DFT results

A phosphorus vacancy (VP) in zinc-blende GaP (charge state -3) was studied in r²SCAN (remark: metastable, as the same atoms form a lower defect; the vacancy's electrons may be shared out unevenly), where its average Bader charge of 4 Ga atoms 1.8 Å from the defect center equals 0.47 e, its average Bader charge of 8 P atoms 3.7 Å from the defect center equals -0.79 e and its average Bader charge of 4 P atoms 3.9 Å from the defect center equals -0.82 e.
A lithium–silicon defect pair (Li_i–Si_As) in ZB GaAs (charge 0, atom: Ga with 1 Si at 2.42 Å, 3 As at 2.46 to 2.52 Å and 1 Li at 2.80 Å, 2.4 Å from the defect) was studied in r²SCAN, where its ground-state Bader charge of Ga equals 0.46 e and its defect-induced change in the Bader charge on gallium equals -0.21 e.
Within r²SCAN, nitrogen-site gallium (GaN) in hexagonal TaN (P-6m2) is found to have a partial charge on gallium from Bader analysis of -0.85 e, an atomic magnetic moment of gallium of 0 μ_B, a defect relaxation volume of 13.6 Å^3, a shortest Ga-Ta interatomic distance of 2.35 Å and a shortest Ga-N interatomic distance of 2.94 Å.
monoclinic Ga2O3 (C2/m) (β-Ga2O3 structure, b < c < a, β = 104°) was studied in r²SCAN, where its Ga Bader charge in its GaO_6 coordination unit equals 2.01 e.
Ga interstitial in a-LaAlO3 (charge state +2, averaged over the lowest-energy site in each cell) was studied in r²SCAN (remark: a learned potential made the glass), where its atoms-in-molecules (AIM) charge on Ga equals 1.33 e and its net spin magnetization equals 1 μ_B.
A gallium–fluorine defect pair (GaSi–FC) in 4H-SiC (P63mc) (4H polytype, charge +2, on the Si site with 4 C at 1.89 to 1.90 Å and the C site with 4 Si at 1.89 Å, atom: Ga with 3 C at 1.93 to 1.94 Å and 1 F at 2.36 Å, part of the defect) was studied in r²SCAN, where its ground-state Bader charge of Ga equals 1.26 e.
Within r²SCAN, a lithium–arsenic defect pair (LiGa–AsN) in hexagonal GaN (charge -2, atom: Ga with 3 N at 1.96 Å and 1 As at 2.26 Å, 2.3 Å from the defect) is found to have a ground-state Bader charge of Ga of 1.34 e and a defect-induced change in the Bader charge on gallium of -0.27 e.
Within r²SCAN, a gallium–gallium defect pair (GaHf–GaHf) in ordered Hf0.5Zr0.5O2 (Pc) (polar orthorhombic phase, Hf and Zr in alternate (001) planes, charge -2, atom: Ga with 6 O at 1.94 to 2.28 Å, part of the defect) is found to have a ground-state Bader charge of Ga of 1.97 e.
individual Ga atom on a free-standing 1H-MoSe2 membrane with a defect cut from its upper face by removing one Mo and three Se atoms bonded to it (adsorbed from below) was studied in r²SCAN+rVV10, where its atoms-in-molecules (AIM) charge on Ga equals 0.38 e, its local magnetic moment on the Ga atom from Hirshfeld partitioning equals 0.07 μ_B, its net spin magnetization equals 1 μ_B, its nearest-neighbour Ga–Se distance equals 2.96 Å and its nearest-neighbour Ga–Mo distance equals 3.07 Å.
Within r²SCAN, a silicon–gallium defect pair (SiAl–GaAl) in wurtzite AlN (charge +1, atom: Ga with 4 N at 1.93 to 2.00 Å, part of the defect) is found to have a ground-state Bader charge of Ga of 1.60 e.
A gallium–aluminum defect pair (GaTi–AlTi) in rutile TiO2 (P42/mnm) (charge -2, atom: Ga with 6 O at 1.96 to 1.99 Å, part of the defect) was studied in r²SCAN, where its ground-state Bader charge of Ga equals 2.02 e.
Within r²SCAN, a hydrogen–gallium defect pair (H_i–Ga_Mg) in periclase (MgO) (charge -2, atom: Ga with 1 H at 1.69 Å, 6 O at 2.32 to 2.46 Å and 7 Mg at 2.83 to 2.98 Å, part of the defect) is found to have a ground-state Bader charge of Ga of 0.64 e.